Computed values

* Fd-3m Si_(1−x)Bi_x with x = 0.463% (2.3×10²⁰ substitutional Bi atoms per cm³), periodic array of neutral dopants, at the undoped r2SCAN lattice, no spin-orbit coupling: r²SCAN (remark: not checked against measurements) EF − E_CBM 0.121 eV
* ZnO (P63mc) with Mo on 2.08% of the Zn sites (8.8×10²⁰ cm⁻³), periodic array of neutral dopants, at the undoped r2SCAN lattice, no spin-orbit coupling: LAK on r2SCAN geometries (remark: not checked against measurements; the Fermi level is uncertain) EF − E_CBM 1.403 eV
* SnO2 (P42/mnm) with a substitutional arsenic concentration of 1.7×10²¹ cm⁻³ (6.25% of the tin positions), periodic array of neutral dopants, at the undoped r2SCAN lattice, no spin-orbit coupling: TASK on r2SCAN geometries (remark: not checked against measurements) Fermi energy above the conduction band edge for jellium doping of the pure host to the same electron density 1.505 eV
* InGaZnO4 (space group R3m) with 4% Sn substitution on the In sublattice (4.9×10²⁰ cm⁻³), crystal with Ga and Zn in separate layers, periodic array of neutral dopants, at the undoped r2SCAN lattice, no spin-orbit coupling: TASK on r2SCAN geometries (remark: not checked against measurements) EF − E_CBM 0.707 eV
* Si (Fd-3m) with Sb on 0.463% of the Si sites (2.3×10²⁰ cm⁻³), periodic array of neutral dopants, at the undoped r2SCAN lattice, no spin-orbit coupling: TASK on r2SCAN geometries (remark: not checked against measurements) Fermi energy referenced to the CBM (RBA, dopant-free host, same electron density) 0.123 eV, density of states at EF with the host bands unperturbed and EF shifted to give the same electron concentration 3e+21 per eV per cm³
* 4H-SiC (P63mc) doped with 7.6×10²⁰ cm⁻³ As (1.56% of the Si sublattice), periodic array of neutral dopants, site beside 4 C (quasi-cubic), at the undoped r2SCAN lattice, site symmetry 3m, no spin-orbit coupling: HSE06 on r2SCAN geometries (remark: not checked against measurements; another form is close in energy, and other methods may prefer it) EF − E_CBM 0.275 eV
* β-Ga2O3 (C2/m) with Br on 2.78% of the O sites (1.6×10²¹ cm⁻³), periodic array of neutral dopants, site beside 3 Ga (1 of them tetrahedral), at the undoped r2SCAN lattice, no spin-orbit coupling: HSE06 on r2SCAN geometries (remark: not checked against measurements; forms that distort the whole host were lower) Fermi energy referenced to the CBM (RBA, dopant-free host, same electron density) 1.371 eV, density of states at EF with the host bands unperturbed and EF shifted to give the same electron concentration 2.2e+21 per eV per cm³
* InP (space group F-43m) doped with Si to 1.2×10²¹ cm⁻³ (6.25% substitution of In), periodic array of neutral dopants, at the undoped r2SCAN+rVV10 lattice, no spin-orbit coupling: HSE06 on r2SCAN geometries (remark: not checked against measurements; the sampled k-points may miss some valleys) Fermi energy above the conduction band edge for jellium doping of the pure host to the same electron density 1.104 eV